Calculated properties

At the HSE06 level, copper in an interstitial position in alpha-Ga2O3 (in the q = +1 charge state) (remark: rough, as an atom is too loosely held to be harmonic) shows an on-site force constant of Cu (softest direction) of 4.5 eV/Å², an on-site force constant of Cu (intermediate direction) of 4.5 eV/Å² and an on-site force constant of Cu (stiffest direction) of 14.4 eV/Å². At the PBEsol level, copper in an interstitial position in MgO (q = +2, spin S = 1/2) (remark: its small supercell probably lowers the symmetry; rough, as an atom is too loosely held to be harmonic; sensitive to a small gap between the defect's levels) shows an on-site force constant of Cu (softest direction) of 11.0 eV/Å², an on-site force constant of Cu (intermediate direction) of 15.8 eV/Å² and an on-site force constant of Cu (stiffest direction) of 31.8 eV/Å².